DFT results

r2SCAN meta-GGA predicts that a Zn atom (bonded to 4 O; to 5 O without the defect; 2.44 Å from the defect) at an O vacancy holding one H (charge +1; as H on metal; the missing O was bonded to 1 In, 1 Ga and 2 Zn; nearest metals Ga at 1.9 Å, Zn at 2.3 Å, Zn at 2.4 Å, In at 2.5 Å and Zn at 3.2 Å) in amorphous InGaZnO₄ (a-InGaZnO₄) (remark: not checked against measurements; a learned potential made the glass; without the cell's charged background, about 0.2 eV higher per unit of positive charge; with the core hole its sign may differ) has an initial-state Zn 1s binding-energy shift (relative to its element's mean in the defect-free film) of 0.42 eV and an initial-state Zn 1s binding-energy shift (relative to the same atom without the defect) of 0.34 eV.
transition-state theory on HSE06-D3(BJ)//r2SCAN+rVV10 predicts that the reaction [C2HN3]H* + RuO4 → [C2HN3]ORuO2(OH)* at a full inhibitor layer of 1,2,4-triazole (bound by triazole + OH* → C2H2N3* + H2O; 3.4 per nm²), less one molecule per cell, on amorphous SiO2 with 4.1 OH per nm² (1.45 nm² cell, gas at 10 Pa) (remark: not checked against measurements; from a constrained structure, not a true saddle; one patch of a glass that a learned potential made; the slab has a lower form; with estimated vibrations) has a log10 of the net rate per site in s⁻¹, ignoring competing reactions (150 °C) of -3.5, a log10 of the net rate per site in s⁻¹, ignoring competing reactions (250 °C) of -2.9 and a log10 of the net rate per site in s⁻¹, ignoring competing reactions (350 °C) of -2.4.